Simulation summary

Ca<sub>5</sub>GaAl<sub>4</sub>Si<sub>5</sub> (calcium gallium aluminum silicide) (P-6m2) was studied in DFT (r2SCAN), where its NN Ga–Si separation equals 2.41 Å, its NN Al–Si separation equals 2.42 Å, its NN Ca–Al separation equals 3.13 Å and its NN Ca–Si separation equals 3.16 Å.
Within DFT (r2SCAN), intermetallic Ca<sub>6</sub>CuZn<sub>5</sub> (Cmmm) is found to have a NN Ca–Cu separation of 3.11 Å and a NN Ca–Zn separation of 3.11 Å.
intermetallic Ta<sub>7</sub>Mn<sub>6</sub> (R-3m) was studied in DFT (r2SCAN), where its shortest Mn–Mn distance equals 2.44 Å, its shortest Ta–Ta distance equals 2.58 Å and its NN Ta–Mn separation equals 2.60 Å.
Within DFT (r2SCAN), CrPd5Se (P4/mmm) is found to have a NN Pd–Se separation of 2.55 Å, a NN Cr–Pd separation of 2.77 Å and a shortest Pd–Pd distance of 2.77 Å.